DFT results

Q: What does r2SCAN+rVV10 give for silicon incorporated on the arsenic sublattice in RbNaPtAs2 (space group Cmcm, no. 63) (1 in 16)?
A: The theoretical gap between the highest occupied and lowest unoccupied levels is 0.000 eV.

Task: estimate the r2SCAN result for Y2CoSi2 (space group C2/m).
Answer: D(E) averaged from about 0.2 eV below to about 0.2 eV above EF 0.544 states/eV per atom, spin polarization around the Fermi energy 31.53 % and maximum spin magnetic moment on a single atom 0.950 μ_B

Q: What does Stillinger-Weber (force field) give for CdHg2ZnS4 (space group I-42m, no. 121)?
A: The bulk modulus B0 is 67 GPa.

Task: estimate the HSE06 result for P substituting for C (5-fold site) in Mg2C3 (space group C2/m) (1 in 24) (remark: doubtful).
Answer: theoretical widest gap in the density of states around EF 0.976 eV

Task: estimate the r2SCAN result for rhenium incorporated on the tantalum sublattice in TaVO5 (space group Pnma, no. 62) (1 in 4).
Answer: unit-cell edge length a 11.85 angstrom, lattice parameter b 5.521 angstrom, c lattice constant 6.928 angstrom, mean dopant-site bond length (CN = 6) 1.916 angstrom and per-atom volume change ΔV/V0 -1.530 %

Q: What does PBEsol give for As substituting for Pd in MnP-type PdSi (space group Pnma) (1 in 16)?
A: The substitutional energy is 3.1 eV.

Q: What does r2SCAN give for the (10-11) surface of Rh2Co3 (space group R-3m, no. 166) (4.5 Å film)?
A: The surface energy σ is 2.3 J m⁻².

Q: What does r2SCAN+SOC give for the (11-20) surface of RbTlI2 (space group R3m, no. 160) (9.8 Å film) (remark: doubtful: it includes the strain energy of another functional's geometry)?
A: The surface energy σ is 0.1 J m⁻².

Task: estimate the r2SCAN result for YLuGe2O7 (space group C2, no. 5).
Answer: ρ 5.677 g/cc, mean NN distance 1.837 angstrom, unit-cell edge length a 6.948 angstrom, lattice parameter b 9.070 angstrom, c lattice constant 4.948 angstrom and β (conventional cell) 102.1 deg

Task: estimate the r2SCAN result for Ca2Pt6Pd2P (space group Cm, no. 8).
Answer: unit-cell edge length a 5.344 angstrom, lattice parameter b 17.41 angstrom and c lattice constant 4.253 angstrom

Task: estimate the MACE-MPA-0 (machine-learned potential) result for NiPt3Si8 (space group Pm-3m, no. 221).
Answer: average volume per atom 16 A^3/atom

Q: What does HSE06 give for the (10-11) surface of AlB2-type ScB2 (space group P6/mmm) (8.5 Å film) (remark: doubtful: it includes the strain energy of another functional's geometry)?
A: The surface energy σ is 2.5 J m⁻².